Calculated properties

Ti2W3NbC3 in P3m1; PET-MAD-S 1.6 (machine-learned potential); bulk modulus 234 GPa
Cd3Ir2Fe in P4/mmm; DFT (PBEsol) (remark: not the ground state); bulk modulus 158 GPa
InAl4P3Se3 in Pmm2; DFT (PBEsol); bulk modulus 51 GPa
BiSb3S2Te4 in R3m; PET-OMat-S+D3(BJ) (machine-learned potential); bulk modulus 33 GPa
CdKSb in P4/nmm; DFT (PBEsol); bulk modulus 25 GPa
PtSnNbS6 in P3m1; rVV10; bulk modulus 45 GPa
Al5CuAg4 in P-6m2; DFT (PBEsol); bulk modulus 110 GPa
Sc4As3Se in Pm-3m; DFT (PBEsol); bulk modulus 94 GPa